First-principles data

Formula	Symmetry	Case	Theory	Remark	Result	observed
Zn₂AuCa₂	No. 71	-	HSE06	without LO-TO splitting	top optical phonon 204 cm⁻¹	-
BiGaCl₆	No. 149	-	SevenNet-0+D3(BJ) (machine-learned potential)	-	elastic constant C44 2.23 GPa; Poisson's ratio (Hill average) 0.317	-
AlZr₂Y	No. 123	lattice fixed to that of ScZr₂Al	r2SCAN	without LO-TO splitting	top optical phonon 265 cm⁻¹	-
Ir₄SrBaGe₄	No. 65	-	PBEsol	-	density 11.00 g/cm³; mean distance to the nearest neighbour 2.625 Å; lattice constant a 5.916 Å; lattice constant b 11.07 Å; lattice constant c 5.920 Å; mean distance from the Ba site to its 16 nearest neighbours 3.393 Å	-
Au₂CaSe₂	No. 164	-	MACE-MPA-0 (machine-learned potential)	-	bulk modulus 40 GPa	-
La₂OSe₂	No. 72	-	HSE06	-	energy of formation -2.78 eV per atom	-
Rb₃SbSe₄	No. 217	-	LDA	-	hole mass (harmonic mean over directions) 1.432 m_e	-
Ga₂Cs₂BrCl₅	No. 1	+2% biaxial strain parallel to (001)	HSE06	-	calculated smallest direct gap 4.768 eV	-
Rh2PtAl	P4/mmm	-	PET-OMat-S (machine-learned potential)	without LO-TO splitting	top optical phonon 257 cm⁻¹	-
Pd₄Ti	No. 87	-	AM05	-	density of states within about 0.2 eV of the Fermi level 1.014 states/eV per atom	-
ZrSi2-type HfSi₂	-	pressurized to 16 GPa	HSE12	-	calculated band gap 0.00 eV	HfSi2 (Cmcm) at ambient pressure: band gap = 0 eV (metallic, no gap)
BiBa₂I	No. 166	-	PET-OMAD-S (machine-learned potential)	-	energy of formation -1.37 eV per atom	-